Computed values

Q: What does r2SCAN+U give for Na2Ba3Cr4F20 (#14)?
A: The energy separation to the next valence band of the same spin is 0.00 eV and the E_VBM − E_VBM(opposite spin) is 2.19 eV.

Q: What does r2SCAN+U give for K2Co(SeO4)2·2H2O (#2)?
A: The energy separation to the next valence band of the same spin is 0.10 eV.

Q: What does r2SCAN+U give for CeMn2Ge4O12 (P4/nbm)?
A: The energy separation to the next valence band of the same spin is 0.00 eV.

Task: estimate the r2SCAN+rVV10 result for NaOs2Br8 (#2).
Answer: energy separation to the next valence band of the same spin 0.12 eV

Q: What does DFT-r2SCAN give for Nd3ReO7 (#63)?
A: The energy separation to the next valence band of the same spin is 0.02 eV.

Task: estimate the DFT-r2SCAN result for AcAlOsO6 (#149).
Answer: energy separation to the next valence band of the same spin 0.01 eV

Task: estimate the r2SCAN+U result for SrCoF5 (C2/c).
Answer: energy separation to the next valence band of the same spin 0.16 eV

Task: estimate the r2SCAN+rVV10 result for Na3LiNp2Se6 (#12).
Answer: energy separation to the next valence band of the same spin 0.01 eV

Task: estimate the r2SCAN+U result for CaMnF6 (#225).
Answer: energy separation to the next valence band of the same spin 0.05 eV

Q: What does DFT-r2SCAN give for ytterbium borate (YbBO3) (#167)?
A: The energy separation to the next valence band of the same spin is 0.00 eV.

Task: estimate the r2SCAN+U+rVV10 result for KWCl6 (C2/c).
Answer: energy separation to the next valence band of the same spin 0.00 eV

Task: estimate the r2SCAN+U result for Ga2Cr4O9 (#165).
Answer: energy separation to the next valence band of the same spin 0.00 eV

Task: estimate the r2SCAN+rVV10 result for KTl2USe4 (#10).
Answer: energy separation to the next valence band of the same spin 0.07 eV

Task: estimate the r2SCAN+rVV10 result for RbCrP2Se3S4 (C2).
Answer: energy separation to the next valence band of the same spin 0.07 eV

Q: What does r2SCAN+rVV10 give for Tl2Sc2NpS6 (#12)?
A: The energy separation to the next valence band of the same spin is 0.01 eV.

Task: estimate the DFT-r2SCAN result for Na2Cr2SiSe6 (C2/m).
Answer: energy separation to the next valence band of the same spin 0.00 eV

Task: estimate the DFT-r2SCAN result for CsRu(PO4)2 (#148).
Answer: energy separation to the next valence band of the same spin 0.26 eV

Q: What does r2SCAN+rVV10 give for C22H22CoN8O6S2 (#2)?
A: The energy separation to the next valence band of the same spin is 0.08 eV and the E_VBM − E_VBM(opposite spin) is 0.18 eV.

Q: What does r2SCAN+U give for CsFeMo2O8 (#164)?
A: The energy separation to the next valence band of the same spin is 0.01 eV.

Task: estimate the r2SCAN+U+rVV10 result for KTlMoCl6 (#163).
Answer: energy separation to the next valence band of the same spin 0.12 eV

Task: estimate the r2SCAN+rVV10 result for FrCmSe4 (#125).
Answer: energy separation to the next valence band of the same spin 0.57 eV

Q: What does DFT-r2SCAN give for La3MnGaS7 (P63)?
A: The energy separation to the next valence band of the same spin is 0.00 eV.

Task: estimate the r2SCAN+U result for NaVSi2O6 pyroxene.
Answer: energy separation to the next valence band of the same spin 0.01 eV

Task: estimate the DFT-r2SCAN result for Tl2PdF5 (P4/mmm).
Answer: energy separation to the next valence band of the same spin 0.94 eV

Q: What does DFT-r2SCAN give for NaCuCd2F8 (Cmmm)?
A: The energy separation to the next valence band of the same spin is 0.00 eV.

Task: estimate the DFT-r2SCAN result for KNa3Np2S6 (C2/m).
Answer: energy separation to the next valence band of the same spin 0.02 eV

Q: What does r2SCAN+rVV10 give for KGaPaCl6 (#163)?
A: The energy separation to the next valence band of the same spin is 0.00 eV and the E_VBM − E_VBM(opposite spin) is 1.92 eV.

Q: What does DFT-r2SCAN give for Gd2HfO5 (C2/c)?
A: The energy separation to the next valence band of the same spin is 0.05 eV.

Q: What does r2SCAN+U give for MnCrNbO6 (#102)?
A: The energy separation to the next valence band of the same spin is 0.00 eV.

Q: What does r2SCAN+U give for Sr3Fe2CmO8 (#38)?
A: The energy separation to the next valence band of the same spin is 0.31 eV.

Task: estimate the r2SCAN+rVV10 result for Cs2Cr2USe6 (#12).
Answer: energy separation to the next valence band of the same spin 0.00 eV

Q: What does r2SCAN+U give for KFePaO5 (#15)?
A: The energy separation to the next valence band of the same spin is 0.06 eV.